Computed values

An In atom (bonded to 5 O at 2.09 to 2.21 Å) in amorphous In-Ga-Zn oxide (In:Ga:Zn = 3:1:1) (defect-free, quenched sample 7) was studied in r²SCAN (remark: such values missed their lab check, which had only other elements; a learned potential made the glass), where its ¹¹⁵In quadrupole coupling C_Q (eQV_zz/h) equals 275 MHz and its quadrupolar asymmetry equals 0.89. An In atom (bonded to 6 O at 2.12 to 2.30 Å) (the higher in coupling of 2 such) in a-InGaZnO (In:Ga:Zn = 2:1:3) (non-defective cell, melt-quench realization 3) was studied in r²SCAN (remark: such values missed their lab check, which had only other elements; a learned potential made the glass), where its ¹¹⁵In quadrupole coupling C_Q (eQV_zz/h) equals 221 MHz and its quadrupolar asymmetry equals 0.09. An In atom (bonded to 4 O at 2.03 to 2.14 Å) in amorphous In-Zn oxide (In:Zn = 2:1) (defect-free, quenched sample 5) was studied in r²SCAN (remark: such values missed their lab check, which had only other elements; a learned potential made the glass; the sign means little, as η is near 1), where its ¹¹⁵In quadrupole coupling C_Q (eQV_zz/h) equals -380 MHz and its quadrupolar asymmetry equals 0.97. An In atom (bonded to 5 O; 3.57 Å from the defect) at interstitial H (charge -1; as a hydroxyl; nearest metals In at 2.6 Å, In at 2.6 Å, In at 2.7 Å, In at 2.8 Å and In at 3.1 Å) in a-InGaZnO (In:Ga:Zn = 10:1:1) was studied in HSE06 on r2SCAN geometries (remark: such values missed their lab check, which had only other elements; a learned potential made the glass; it may ionize in a larger cell; metals trap two of the electrons, and in HSE06 such forms are almost never as stable as charge +1), where its ¹¹⁵In quadrupole coupling C_Q (eQV_zz/h) equals 211 MHz. Within HSE06 on r2SCAN geometries, an In atom (bonded to 5 O; to 6 O without the defect; 2.46 Å from the defect) at an O vacancy with one H 3.6 Å away (charge -1; as H on metal; the missing O was bonded to 2 In, 1 Ga and 1 Zn; the metals nearest to the vacant site are Zn at 1.8 Å, In at 1.8 Å, Zn at 2.5 Å, In at 2.7 Å and In at 3.5 Å) in a-InGaZnO (In:Ga:Zn = 4:1:1) (remark: such values missed their lab check, which had only other elements; a learned potential made the glass; it may ionize in a larger cell; metals trap two of the electrons, and in HSE06 such forms are almost never as stable as charge +1) is found to have a ¹¹⁵In quadrupole coupling C_Q (eQV_zz/h) of 320 MHz. Within HSE06 on r2SCAN geometries, an In atom (bonded to 4 O; to 5 O without the defect; 2.40 Å from the defect) at an O vacancy (charge +2; the missing O was bonded to 2 In and 1 Ga; nearest metals Ga at 1.8 Å, In at 2.4 Å, In at 2.6 Å, Zn at 3.2 Å and In at 3.5 Å) in a-InGaZnO (In:Ga:Zn = 5:1:6) (remark: such values missed their lab check, which had only other elements; a learned potential made the glass) is found to have a ¹¹⁵In quadrupole coupling C_Q (eQV_zz/h) of -234 MHz. An In atom (bonded to 6 O; to 5 O without the defect; 2.67 Å from the defect) at interstitial H (charge +1; as a hydroxyl; nearest metals Ga at 2.5 Å, In at 2.7 Å, In at 2.7 Å, Ga at 2.8 Å and In at 3.1 Å) in amorphous indium-gallium oxide (1:1 In:Ga) was studied in r²SCAN (remark: such values missed their lab check, which had only other elements; a learned potential made the glass), where its ¹¹⁵In quadrupole coupling C_Q (eQV_zz/h) equals 302 MHz and its quadrupolar asymmetry equals 0.80. Within HSE06 on r2SCAN geometries, an In atom (bonded to 6 O; 3.65 Å from the defect) (the lower in coupling of 2 such) at interstitial H (charge -1; as H on metal; nearest metals Ga at 1.6 Å, Ga at 2.9 Å, In at 3.0 Å, Zn at 3.5 Å and Ga at 3.5 Å) in amorphous In-Ga-Zn oxide (In:Ga:Zn = 3:2:1) (remark: such values missed their lab check, which had only other elements; a learned potential made the glass; usually not the lowest form at this charge) is found to have a ¹¹⁵In quadrupole coupling C_Q (eQV_zz/h) of -121 MHz. Within HSE06 on r2SCAN geometries, an In atom (bonded to 5 O; 3.68 Å from the defect) at an O vacancy holding one H (charge +1; as H on metal; the missing O was bonded to 1 In and 3 Zn; nearest metals Zn at 1.7 Å, Zn at 2.2 Å, In at 2.2 Å, Zn at 2.5 Å and Zn at 3.2 Å) in amorphous indium-zinc oxide (1:3 In:Zn) (remark: such values missed their lab check, which had only other elements; a learned potential made the glass) is found to have a ¹¹⁵In quadrupole coupling C_Q (eQV_zz/h) of 284 MHz. Within HSE06 on r2SCAN geometries, an In atom (bonded to 6 O; 3.90 Å from the defect) at an O vacancy holding one H (charge +1; as H on metal; the missing O was bonded to 3 In and 1 Ga; nearest metals Ga at 1.9 Å, In at 2.2 Å, In at 2.3 Å, In at 2.7 Å and Zn at 3.0 Å) in a-InGaZnO (In:Ga:Zn = 3:1:2) (remark: such values missed their lab check, which had only other elements; a learned potential made the glass) is found to have a ¹¹⁵In quadrupole coupling C_Q (eQV_zz/h) of -326 MHz. An In atom (bonded to 5 O; to 6 O without the defect; 3.68 Å from the defect) at interstitial H (charge -1; as H on metal; nearest metals In at 1.9 Å, In at 2.0 Å, In at 2.9 Å, In at 3.1 Å and In at 3.3 Å) in amorphous indium-zinc oxide (5:1 In:Zn) was studied in HSE06 on r2SCAN geometries (remark: such values missed their lab check, which had only other elements; a learned potential made the glass; usually not the lowest form at this charge; includes a lasting rearrangement of the glass), where its ¹¹⁵In quadrupole coupling C_Q (eQV_zz/h) equals 371 MHz. Within HSE06 on r2SCAN geometries, an In atom (bonded to 5 O; 3.80 Å from the defect) at an O vacancy with one H 4.2 Å away (charge -1; as H on metal; the missing O was bonded to 1 In and 3 Zn; the metals nearest to the vacant site are Ga at 1.5 Å, In at 1.8 Å, Zn at 2.5 Å, Zn at 2.6 Å and Zn at 3.3 Å) in a-InGaZnO (In:Ga:Zn = 1:1:4) (remark: such values missed their lab check, which had only other elements; a learned potential made the glass; metals trap two of the electrons, and in HSE06 such forms are almost never as stable as charge +1) is found to have a ¹¹⁵In quadrupole coupling C_Q (eQV_zz/h) of -55 MHz.